{"formula": "PdAsS", "sg": "Pbcn, orthorhombic", "xc": "r²SCAN+rVV10", "dNN(As–S) [Å]": 2.25, "dNN(Pd–S) [Å]": 2.35}
{"formula": "KPbTiCl6", "sg": "Cc, monoclinic", "xc": "r²SCAN+U+rVV10", "electron occupation of the 3p subshell per potassium atom": 6.0, "mean energy of the filled potassium 3p states measured from the valence band edge [eV]": -12.87, "electron occupation of the 6s subshell per lead atom": 2.0, "mean energy of the filled lead 6s states measured from the valence band edge [eV]": -7.30, "electron occupation of the 6p subshell per lead atom": 1.2, "electron occupation of the 3d subshell per titanium atom": 2.4}